anatase TiO$_2$ co-doped with 1 Mg and 2 Sb on Ti sites per 16 formula units, lowest-energy arrangement identified, zero stress, space group C2, ideal anatase setting with a ≤ b, monodomain, clamped (constant-strain) response at 0 K
functional: PBEsol
remark: the same calculation in r2SCAN+rVV10 missed its lab check
permittivity between fields of ±1 MV/cm (along b): 49.3
polarization induced by 1 MV/cm (along b, in the stiffer sense): 4.26 μC/cm²
energy density stored at 1 MV/cm (along b, in the stiffer sense): 2.10 J/cm³
polarization induced by 1 MV/cm (along b, in the softer sense): 4.29 μC/cm²
energy density stored at 1 MV/cm (along b, in the softer sense): 2.12 J/cm³

anatase cell of 16 TiO$_2$ units with scandium replacing 1 of the titanium atoms and 1 Li in the interstices, energetically lowest configuration found, stress-free, space group Pmm2, axes from ideal anatase (a ≤ b), single-domain state, 0 K, at constant strain
functional: PBEsol
remark: the same calculation in r2SCAN+rVV10 missed its lab check
permittivity between fields of ±1 MV/cm (along a): 80.2
polarization induced by 1 MV/cm (along a): 7.02 μC/cm²
energy density stored at 1 MV/cm (along a): 3.13 J/cm³

TiO$_2$:Y,W (rutile, 2 Y_Ti + 1 W_Ti in 16 f.u.), stress-free P1 phase, most stable arrangement tested, ideal rutile frame with a ≤ b, single-domain state at fixed strain and 0 K
functional: PBEsol
remark: the same calculation in r2SCAN+rVV10 missed its lab check; the rutile cell can't hold a distortion that may lower it; the cell is polar, so this may be a frozen ferroelectric's response; undoped rutile TiO2 comes out much too soft
permittivity between fields of ±1 MV/cm (along b): 170
polarization induced by 1 MV/cm (along b, in the stiffer sense): 11.61 μC/cm²
energy density stored at 1 MV/cm (along b, in the stiffer sense): 5.62 J/cm³
polarization induced by 1 MV/cm (along b, in the softer sense): 18.26 μC/cm²
energy density stored at 1 MV/cm (along b, in the softer sense): 9.37 J/cm³

rocksalt MgO with 8 Mg replaced by Zn in a supercell of 16 formula units, single quasirandom supercell, lattice fixed at its zero-stress parameters, P1 symmetry, a ≤ b ≤ c in pseudocubic notation, single-domain state at 0 K
functional: PBEsol
remark: not checked against measurements; r2SCAN+rVV10 misses the rise in permittivity seen in real (Be,Mg)O films
permittivity between fields of ±1 MV/cm (along c): 16.3
polarization induced by 1 MV/cm (along c): 1.36 μC/cm²
energy density stored at 1 MV/cm (along c): 0.68 J/cm³

anatase-structured TiO$_2$–SnO$_2$ ordered as a (100) superlattice, 2 and 1 cation planes in turn, stress-free, space group Imma, the ideal anatase cell's axes, single domain at 0 K and fixed strain
functional: LDA
remark: the same calculation in r2SCAN+rVV10 missed its lab check
permittivity between fields of ±1 MV/cm (normal to the layers): 33.6
polarization induced by 1 MV/cm (normal to the layers): 2.89 μC/cm²
energy density stored at 1 MV/cm (normal to the layers): 1.44 J/cm³

RbNbO$_3$ in its perovskite form, stress-free, space group Amm2, pseudocubic axes a ≤ b ≤ c, single domain at 0 K and fixed strain
functional: r2SCAN+rVV10 with PBEsol's Born charges and ε∞
remark: this method missed its lab check; the perovskite cell is probably only metastable; the soft mode is very sensitive to the pseudopotentials; the cell is polar, so this may be a frozen ferroelectric's response; one mode may be slightly unstable
permittivity between fields of ±1 MV/cm (along a): 172
polarization induced by 1 MV/cm (along a): 15.13 μC/cm²
energy density stored at 1 MV/cm (along a): 4.37 J/cm³

CaTiO$_3$ (perovskite, 8 f.u. cell, 1 Bi in place of Ca, 1 Sc in place of Ti), single quasirandom supercell, lattice fixed at its zero-stress parameters, P1 symmetry, a ≤ b ≤ c in pseudocubic notation, single-domain state at 0 K
functional: r2SCAN+rVV10 with PBEsol's Born charges and ε∞
remark: this method missed its lab check; the perovskite cell's tilts and polarity may come from its cation order; functionals disagree on how polar it is; seems to include a switch that may be irreversible; the cell is polar, so this may be a frozen ferroelectric's response; r2SCAN+rVV10 overestimates undoped CaTiO3's permittivity
permittivity between fields of ±1 MV/cm (along b): 161
polarization induced by 1 MV/cm (along b, in the stiffer sense): 10.29 μC/cm²
energy density stored at 1 MV/cm (along b, in the stiffer sense): 4.66 J/cm³
polarization induced by 1 MV/cm (along b, in the softer sense): 18.01 μC/cm²
energy density stored at 1 MV/cm (along b, in the softer sense): 6.34 J/cm³

NaTaO$_3$ in its perovskite form, film with +2% biaxial strain in the (111) plane, P21/c symmetry, pseudocubic frame with a ≤ b ≤ c, single-domain state at constant strain and 0 K
functional: r2SCAN+rVV10 with PBEsol's Born charges and ε∞
remark: this method missed its lab check; the soft mode is very sensitive to the pseudopotentials
permittivity between fields of ±1 MV/cm (normal to the film): 142
polarization induced by 1 MV/cm (normal to the film): 12.48 μC/cm²
energy density stored at 1 MV/cm (normal to the film): 5.59 J/cm³

SrZrO$_3$ (perovskite, 8 f.u. cell, 1 In in place of Zr, 1 F in place of O), lowest-energy configuration found, zero stress, space group P1, pseudocubic axes a ≤ b ≤ c, single-domain response at 0 K and constant strain
functional: PBEsol
remark: not checked against measurements; the cell is polar, so this may be a frozen ferroelectric's response
permittivity between fields of ±1 MV/cm (along c): 35.8
polarization induced by 1 MV/cm (along c): 3.08 μC/cm²
energy density stored at 1 MV/cm (along c): 1.54 J/cm³

SrTiO$_3$ (perovskite, 8 f.u. cell, 6 Ca in place of Sr, 6 Zr in place of Ti), single quasirandom supercell, lattice fixed at its zero-stress parameters, P1 symmetry, a ≤ b ≤ c in pseudocubic notation, single-domain state at 0 K
functional: r2SCAN+rVV10 with PBEsol's Born charges and ε∞
remark: not checked against measurements; the perovskite cell's tilts and polarity may come from its cation order; the cell is polar, so this may be a frozen ferroelectric's response; omits the quantum motion that keeps real SrTiO3 non-polar
permittivity between fields of ±1 MV/cm (along a): 61.6
polarization induced by 1 MV/cm (along a, in the stiffer sense): 5.00 μC/cm²
energy density stored at 1 MV/cm (along a, in the stiffer sense): 2.43 J/cm³
polarization induced by 1 MV/cm (along a, in the softer sense): 5.72 μC/cm²
energy density stored at 1 MV/cm (along a, in the softer sense): 2.89 J/cm³

RP Sr$_4$Hf$_3$O$_{10}$, single-domain P21/c phase at 0 K, (001) thin film with +2% in-plane biaxial strain, axes as in the undistorted RP cell, a ≤ b, strain held fixed
functional: r2SCAN+rVV10 with PBEsol's Born charges and ε∞
remark: not checked against measurements; the Ruddlesden-Popper cell can't hold tilts that may lower it
permittivity between fields of ±1 MV/cm (normal to the film): 17.9
polarization induced by 1 MV/cm (normal to the film): 1.50 μC/cm²
energy density stored at 1 MV/cm (normal to the film): 0.75 J/cm³

a (001) superlattice of rock-salt MgO and ZnO, 3 and 1 cation planes in turn, stress-free, space group P4/mmm, pseudocubic axes a ≤ b, single domain at 0 K and fixed strain
functional: PBEsol
remark: not checked against measurements; r2SCAN+rVV10 misses the rise in permittivity seen in real (Be,Mg)O films
permittivity between fields of ±1 MV/cm (normal to the layers): 12.4
polarization induced by 1 MV/cm (normal to the layers): 1.01 μC/cm²
energy density stored at 1 MV/cm (normal to the layers): 0.50 J/cm³

BaTiO$_3$ (perovskite, 8 f.u. cell, 1 Ta in place of Ti, 1 N in place of O), most stable arrangement identified, unstressed, Cm (No. 8), pseudo-cubic frame a ≤ b ≤ c, mechanically clamped monodomain at 0 K
functional: PBEsol
remark: the same calculation in r2SCAN+rVV10 missed its lab check; seems to include a switch that may be irreversible; the cell is polar, so this may be a frozen ferroelectric's response
permittivity between fields of ±1 MV/cm (along b): 242
polarization induced by 1 MV/cm (along b, in the stiffer sense): 4.62 μC/cm²
energy density stored at 1 MV/cm (along b, in the stiffer sense): 2.19 J/cm³
polarization induced by 1 MV/cm (along b, in the softer sense): 38.11 μC/cm²
energy density stored at 1 MV/cm (along b, in the softer sense): 4.34 J/cm³

B1 MgO in which 2 Mg atoms are replaced by Ga and 2 more by Li, in 16 formula units, most stable ordering found, relaxed to zero stress, space group P4/mmm, pc axes ordered a ≤ b ≤ c, single domain at 0 K, clamped lattice
functional: LDA
remark: not checked against measurements; r2SCAN+rVV10 misses the rise in permittivity seen in real (Be,Mg)O films
permittivity between fields of ±1 MV/cm (along a): 12.9
polarization induced by 1 MV/cm (along a): 1.05 μC/cm²
energy density stored at 1 MV/cm (along a): 0.53 J/cm³